compound & symmetry & functional & remark & energy relative to the composition-weighted average of Ba2BiSbO6 and Sr2BiSbO6 in their C2/m forms [meV/atom] \\
\hline
Ba1 Bi1 O6 Sb1 Sr1 & Cm & MACE-MPA-0 (machine-learned potential) & doubtful: the cell and its end members may not have kept one structure & 7.521 \\